{"formula": "Au2GaS3", "sg": "Cc", "xc": "N12", "volume [Å³ per atom]": 21.9}
{"formula": "TaRhCoZn", "sg": "#216", "case": "+3.6% biaxial (110) strain at constant perpendicular cell length", "xc": "TM", "calculated band gap [eV]": 0.00}